First-principles data

1. Ba2Pd6GaAs (R-3m), -1.5% uniaxial strain along [0001], other dimensions held: PBEsol theoretical band-gap energy 0.00 eV
2. NbW (Cmmm, #65): LDA theoretical band-gap energy 0.00 eV
3. ordered Al0.8In0.2P0.4Sb0.6 (Imm2, #44), +0.75% uniaxial strain along [001]: WC theoretical band-gap energy 0.75 eV
4. Ga2Al2NSb3 (Cm, #8): HSE12s theoretical band-gap energy 0.00 eV
5. Y3Pd2Al (P4/mmm, #123): HSE06 theoretical band-gap energy 0.00 eV
6. BiCsSe2 (R-3m, #166), on the lattice of SmCsSe2: HISS theoretical band-gap energy 1.69 eV
7. TaCoP (Pnma): PBEsol+DMFT theoretical band-gap energy 0.00 eV
8. Hg3SnPb2As3Sb3 (Cm, #8): PBEsol+SOC theoretical band-gap energy 0.00 eV
9. Pt2SiSn (Fdd2), on the lattice of Pt2GeSn: optB88-vdW theoretical band-gap energy 0.00 eV
10. KMnVF6 (P312), -2% biaxial strain in the (0001) plane: HLE16 theoretical band-gap energy 0.49 eV
11. pentaniobium trisilicide (I4/mcm, #140), +3% uniaxial strain along [100], other dimensions held: HSE06 theoretical band-gap energy 0.00 eV; vs lab value: unstrained Nb5Si3 (I4/mcm): band gap 0 eV (metallic, no gap)
12. TaRhCoZn (F-43m, #216), +1.2% biaxial strain in the (110) plane: r2SCAN theoretical band-gap energy 0.00 eV
13. Ba3SrNb2O9 (P-3m1), +1.2% uniaxial strain along [11-20]: B3PW91 theoretical band-gap energy 4.71 eV
14. ordered Hf0.2Zr0.8Zn (P4/mmm, #123): HSEsol+SOC theoretical band-gap energy 0.00 eV
15. Na2TaVS4 (P-6, #174): r²SCANh theoretical band-gap energy 0.83 eV
16. C5H12Cl2N4OZn (P-1), at 1.5 GPa: DD-PBE0 theoretical band-gap energy 7.40 eV